compound & space group & method & result & measured \\
\hline
calcium zinc beryllium nitride CaZnBeN2 & P3m1 & DFT-r2SCAN & crystallographic density Dx 4.32 g/cc; E_coh per atom 4.10 eV per atom & - \\
BiCu2SbSe4 & Pmn2_1 & DFT-r2SCAN & crystallographic density Dx 5.76 g/cc; energy relative to competing phases 83 meV per atom; E_coh per atom 3.05 eV per atom & - \\
Tl3MoO4(HSeO3)·2H2O & P1 & r2SCAN+rVV10 & crystallographic density Dx 5.70 g/cc; E_coh per atom 4.03 eV per atom & - \\
zirconium copper silicide ZrCuSi & P6_3/mmc & DFT-PBE & crystallographic density Dx 6.35 g/cc; energy relative to competing phases 42 meV per atom; E_coh per atom 5.40 eV per atom; density of states at the Fermi level 0.44 per eV per atom & - \\
sodium platinum oxide Na2PtO2 & Immm & r2SCAN+rVV10 & crystallographic density Dx 6.81 g/cc; energy relative to competing phases -17 meV per atom; E_coh per atom 4.07 eV per atom & - \\
B1 yttrium monoarsenide & - & r2SCAN+rVV10 & crystallographic density Dx 5.56 g/cc; energy relative to competing phases -294 meV per atom; E_coh per atom 5.54 eV per atom; density of states at the Fermi level 0.08 per eV per atom & density 5.59 g/cm³ (298 K), cohesive energy 1043 kJ/mol, or 5.405 eV per atom (heats of formation) \\
GaAlTeO6 & P312 & DFT-r2SCAN & crystallographic density Dx 5.93 g/cc; energy relative to competing phases 95 meV per atom; E_coh per atom 4.79 eV per atom & - \\
thorium gold silicide ThAuSi & P-6m2 & r2SCAN+rVV10 & crystallographic density Dx 11.48 g/cc; energy relative to competing phases -23 meV per atom; E_coh per atom 5.84 eV per atom; density of states at the Fermi level 0.77 per eV per atom & - \\
hexagonal perovskite caesium magnesium chloride & - & DFT-r2SCAN & crystallographic density Dx 3.06 g/cc; energy relative to competing phases -31 meV per atom; E_coh per atom 3.54 eV per atom & density 3.07 g/cm³ (hexagonal, CsNiCl3 type, single crystal, directly measured density) \\
potassium thallium chloride K2TlCl3 & Cmmm & r2SCAN+rVV10 & crystallographic density Dx 4.06 g/cc; energy relative to competing phases 21 meV per atom; E_coh per atom 3.26 eV per atom & - \\
Sc-In compound ScIn8 & I4/mmm & DFT-r2SCAN & crystallographic density Dx 7.17 g/cc; energy relative to competing phases 90 meV per atom; E_coh per atom 2.67 eV per atom; density of states at the Fermi level 0.53 per eV per atom & - \\
sodium thallium indium selenide NaTlIn2Se4 & I422 & r2SCAN+rVV10 & crystallographic density Dx 6.05 g/cc; energy relative to competing phases 28 meV per atom; E_coh per atom 3.26 eV per atom & - \\